Compound, Symmetry, Theory, Volume per atom [Å³/atom]
lithium neptunium oxide (LiNp4O12), #2, r2SCAN+U, 15
Mn2OF3, #63, r2SCAN+U, 12
RbAgSO4, #159, r²SCAN, 17
potassium protactinium phosphide (K7PaP4), #31, r2SCAN+rVV10, 32
CuNb4C2S4, P3m1, r2SCAN+rVV10, 15
Y4CoAt5, #12, r2SCAN+rVV10, 35
Rh-Al compound Rh3Al16, #68, r²SCAN, 16
Ti-Ni-Cu-Al compound Ti2Ni2CuAl5, #127, r²SCAN, 14